DFT results

r2SCAN+rVV10 gives the etch step (*N)2SiF2 + HF(g) → (*N)SiF3 + *NH (HF breaking the Si-N back bond, with a neighbouring group of the surface as the proton's relay; once the site has reacted with 1 HF; the site also has a dative bond to *NH) on a-Si₃N₄ surface at coverages of 4.3 nm⁻² for NH₂ and 4.3 nm⁻² for NH (at the Si that starts bonded to F at 1.64, F at 1.68, N at 1.86, N at 1.96 and N at 1.97 Å, whose 1.86 Å bond breaks, 1.16 nm² cell) (remark: one patch of a glass that a learned potential made; one site of one small amorphous model; the surface is metastable, as it has a lower form) a computed gap of the thin slab with its surface states (before the step) of 3.73 eV and a computed gap of the thin slab with its surface states (at the transition state) of 2.81 eV.
HSE06-D3(BJ)//r2SCAN+rVV10 gives the etch step (*Si)2CF2 + F2(g) → (*Si)CF3 + *SiF (F2 breaking the C-Si back bond; once the site has reacted with 1 F2; C in place of the reacting Si atom) on (2×1)-reconstructed Si(100) surface with each dimer atom capped by a single F (1.18 nm² supercell) (remark: its k-points omit Γ, so the gap may be too wide) a computed gap of the thin slab with its surface states (before the step) of 1.92 eV, a highest occupied level of the slab (before the step, relative to vacuum) of -7.17 eV, a lowest unoccupied level of the slab (before the step, relative to vacuum) of -5.25 eV, a computed gap of the thin slab with its surface states (after the step, with any gaseous product gone) of 2.06 eV, a highest occupied level of the slab (after the step, with any gaseous product gone, relative to vacuum) of -7.19 eV and a lowest unoccupied level of the slab (after the step, with any gaseous product gone, relative to vacuum) of -5.13 eV.
r2SCAN+rVV10 predicts that the etch step (*O)3Si(OH) + HF(g) + HF(g) → (*O)2SiF(OH) + *OH + HF(g) (HF breaking the Si-O back bond, with a second HF as the proton's relay) on a-SiO₂ slab carrying 1.4 free OH per nm² of surface (at the Si atom initially coordinated to four O atoms at 1.62, 1.64, 1.64 and 1.66 Å, breaking the 1.66 Å bond, 1.45 nm² supercell) (remark: one patch of a glass that a learned potential made; one site of one small amorphous model; the surface is metastable, as it has a lower form) has a computed gap of the thin slab with its surface states (before the step) of 5.79 eV.
HSE06-D3(BJ)//r2SCAN+rVV10 gives the etch step (*Ge)(*GeH)(*Si)Si(OH) + H2O(g) + H2O(g) → (*Ge)(*GeH)Si(OH)2 + *SiH + H2O(g) (H2O breaking the Si-Si back bond, with a second H2O as the proton's relay) on Si0.5Ge0.5(100), with OH on each dimer's Si and H on its Ge, on alternate sides of the row (at the Si that starts bonded to O at 1.66, Si at 2.36, Ge at 2.40 and Ge at 2.47 Å, whose 2.36 Å bond breaks, 1.22 nm² cell) (remark: its k-points omit Γ, so the gap may be too wide; one random arrangement of the alloy) a computed gap of the thin slab with its surface states (before the step) of 1.89 eV, a highest occupied level of the slab (before the step, relative to vacuum) of -4.99 eV, a lowest unoccupied level of the slab (before the step, relative to vacuum) of -3.10 eV, a computed gap of the thin slab with its surface states (at the transition state) of 1.77 eV, a computed gap of the thin slab with its surface states (after the step, with any gaseous product gone) of 2.07 eV and a highest occupied level of the slab (after the step, with any gaseous product gone, relative to vacuum) of -4.83 eV.